TiSiGe (P2/c) by r²SCAN → enthalpy of formation -0.45 eV atom⁻¹
Al2NP (R3m), neutral P vacancy, 28-atom cell by HSE06 → calculated electronic gap between occupied and empty levels 0.595 eV, total magnetization of the cell 0.997 μ_B, largest atomic spin magnetic moment 0.135 μ_B